First-principles data

WMoO6 (space group P4cc) (-1.5% biaxial strain in the (100) plane) was studied in GGA-PBE, where its energy relative to the unstrained cell equals 2.570 meV/atom and its mean in-plane stress, positive in tension equals -2.136 GPa.
ordered InSb0.5P0.5 (space group P-4m2, No. 115) was studied in r²SCAN0+D4, where its calculated band gap equals 1.0 eV.
Within PET-MAD-S 1.6+D3(BJ) (machine-learned potential), BeCdSSe (space group R3m, No. 160) is found to have an elastic constant C44 of 25.60 GPa, a Poisson's ratio (Hill average) of 0.307, a longitudinal speed of sound in a polycrystal of 4.740 km/s, a transverse speed of sound in a polycrystal of 2.500 km/s and an elastic Debye temperature of 303.1 K.
Within PET-OMAD-S (machine-learned potential), TaSiC2 (space group R3m) is found to have a volume of 12 Å³/atom.
Within GGA-PBEsol, manganese diselenide (space group Pa-3, No. 205) (remark: not the ground state) is found to have a lattice constant a of 5.795 Å, a density of 7.267 g/cm³, a mean distance to the nearest neighbour of 2.398 Å, a shortest distance from Se to its first shell of neighbours of 2.398 Å and a longest distance from Se to its first shell of neighbours of 2.566 Å.
Ni12Sn3Sb (space group Pmm2, No. 25) was studied in GGA-PBEsol, where its density equals 9.879 g/cm³, its mean distance to the nearest neighbour equals 2.530 Å, its lattice constant a equals 4.214 Å, its lattice constant b equals 5.262 Å, its lattice constant c equals 8.961 Å and its mean distance from the Ni site to its 12 nearest neighbours equals 2.597 Å.
Within GGA-PBEsol, wurtzite GaSb (space group P63mc) (+3.38% shear strain between [1-100] and [11-20]) is found to have a mean distance to the nearest neighbour of 2.632 Å, a shortest distance from Sb to its first shell of neighbours of 2.632 Å and a longest distance from Sb to its first shell of neighbours of 2.654 Å.
Within GGA-PBE, Sc3GaAlN5 (space group R3m) is found to have an elastic Debye temperature of 758.2 K.
MoMn3Ge4 (space group R3, No. 146) was studied in WC, where its density of states within about 0.2 eV of the Fermi level equals 0.720 states/eV per atom, its spin polarisation near the Fermi level equals 6.14 % and its largest spin moment on one atom equals 2.014 μB.
titanium aluminide (space group P-6m2, No. 187) was studied in GGA-PBE, where its density of states within about 0.2 eV of the Fermi level equals 1.285 states/eV per atom and its mean Fermi velocity equals 2.898 10⁵ m/s.
Within r²SCAN, TaMo3N4 (space group P2/m, No. 10) (+1.5% uniaxial strain along [001]) is found to have a density of states within about 0.2 eV of the Fermi level of 0.479 states/eV per atom, an energy relative to the unstrained cell of 4.861 meV/atom and a uniaxial stress, positive in tension of 10.13 GPa.
Within WC+SOC, ordered Sn0.5Ge0.5 (space group P3m1, No. 156) is found to have a density of states within about 0.2 eV of the Fermi level of 0.498 states/eV per atom and a mean Fermi velocity of 9.528 10⁵ m/s.
LaPt3B (space group P6/mmm, No. 191) (+1.6% biaxial strain in the (0001) plane) was studied in r²SCAN, where its lattice constant a equals 5.539 Å, its lattice constant c equals 6.628 Å, its density equals 13.86 g/cm³, its mean distance to the nearest neighbour equals 2.431 Å, its shortest distance from Pt to its first shell of neighbours equals 2.232 Å and its longest distance from Pt to its first shell of neighbours equals 2.232 Å.
Within WC, LiPtAl2 (space group Fm-3m) is found to have a density of states within about 0.2 eV of the Fermi level of 0.240 states/eV per atom and a mean Fermi velocity of 10.04 10⁵ m/s.
BaPI (space group Cc) (+0.8% biaxial strain in the (010) plane) was studied in GGA-PBE (remark: without LO-TO splitting), where its top optical phonon equals 197 cm-1.
ordered Hf0.5Ti0.5S2 (space group P-3m1, No. 164) (+2.4% uniaxial strain along [0001]) was studied in r²SCAN+rVV10, where its lowest optical phonon at the zone centre (negative if imaginary) equals 26.94 cm⁻¹.
Within DFT-LDA, ScInGeSiO7 (space group P1) is found to have a hole mass (harmonic mean over directions) of 1.934 m_e.
Within PET-OMAD-S (machine-learned potential), SbTe4 (space group P4/mcc, No. 124) is found to have an energy of formation of 0.0 eV/atom.
Within GGA-PBE, Si2GeSn (space group Pmm2) (-0.8% biaxial strain in the (001) plane) is found to have an energy relative to the unstrained cell of 1.284 meV/atom and a mean in-plane stress, positive in tension of -0.975 GPa.
Within SevenNet-l3i5 (machine-learned potential), Pb2HfTiO6 (space group Pmm2) (-3% biaxial strain in the (001) plane) is found to have a volume of 14 Å³/atom.
AuBS2 (space group I-42d, No. 122) (on the lattice of AgBS2) was studied in GGA-PBE, where its mean distance to the nearest neighbour equals 2.111 Å and its mean distance from the Au site to its 4 nearest neighbours equals 2.548 Å.
Within GGA-PBE, Co2PtNi (space group C2/m, No. 12) (+1.2% biaxial strain in the (001) plane) is found to have a net moment of 1.1 μB/atom.
In the lab, PtS2 (P-3m1) shows a band gap of 0.95 eV. PtS2 (space group P-3m1) was studied in MS2, where its calculated band gap equals 0.2 eV.
Ge2SbGaTe5 (space group P3m1, No. 156) (-0.5% biaxial strain in the (0001) plane) was studied in rev-vdW-DF2, where its lattice constant a equals 4.174 Å, its lattice constant c equals 16.81 Å, its density equals 6.382 g/cm³, its mean distance to the nearest neighbour equals 2.921 Å, its shortest distance from Ga to its first shell of neighbours equals 2.779 Å and its longest distance from Ga to its first shell of neighbours equals 3.089 Å.